Computed values

With r2SCAN+rVV10, we obtain for the reaction OH* + AcOH → OAc* + H2O (AcOH = acetic acid) on methylated a-SiO2 representing SiOCH, with surface densities of 2.8 nm⁻² for Si-CH3 and 1.4 nm⁻² for OH (A = 1.45 nm² per cell) (remark: this method missed its lab check on barriers; a lower, reacted state exists; one patch of a glass that a learned potential made; the slab may have a lower form) an energy barrier with respect to the adsorbed state of 0.83 eV.
Calculations on the reaction AsH* → As* + H* (decomposition of an adsorbed fragment; the group's H moves to a surface Si atom that is three or more bonds from its site) bridging neighbouring atoms of two dimers in one row (Si and Si) on otherwise bare Si(001)-(2×1) (A = 2.36 nm² per surface cell) with RPBE//r2SCAN+rVV10 (remark: r2SCAN+rVV10 missed its lab check on barriers; the path was followed in a higher electronic state; the reference surface relaxed to a lower form) yield a reaction barrier of 1.19 eV and a ΔE‡_rev of 1.83 eV.